Q: What does r²SCAN+U give for CoMgO24P6Sn2V3 (P1)?
A: The electron density-of-states effective mass is 13 mₑ, the 300 K effective density of conduction-band states NC is 1.1e+21 per cm³, the splitting between the lowest CB and the next like-spin CB is 0.04 eV, the energy separation to the opposite-spin conduction band minimum is 0.92 eV, the mh* (DOS) is 13 mₑ and the effective density of states in the valence band at 300 K is 1.1e+21 per cm³.

Task: estimate the DFT-r2SCAN result for AgBeF3 (C2/c).
Answer: electron density-of-states effective mass 0.65 mₑ, 300 K effective density of conduction-band states NC 1.3e+19 per cm³, CB1–CB2 separation 1.83 eV, effective mass of a hole (m*h) 14 mₑ, mh* (DOS) 15 mₑ and effective density of states in the valence band at 300 K 1.5e+21 per cm³

Task: estimate the DFT-r2SCAN result for AcO6PuZr (P-31c).
Answer: electron density-of-states effective mass 26 mₑ, 300 K effective density of conduction-band states NC 3.4e+21 per cm³, splitting between the lowest CB and the next like-spin CB 0.00 eV, effective mass of a hole (m*h) 21 mₑ, mh* (DOS) 12 mₑ and effective density of states in the valence band at 300 K 1e+21 per cm³

Task: estimate the DFT-r2SCAN result for F4GaIn (C2/c).
Answer: electron density-of-states effective mass 0.54 mₑ, 300 K effective density of conduction-band states NC 9.8e+18 per cm³, CB1–CB2 separation 0.90 eV, effective mass of a hole (m*h) 1.0 mₑ, mh* (DOS) 1.6 mₑ and effective density of states in the valence band at 300 K 5.2e+19 per cm³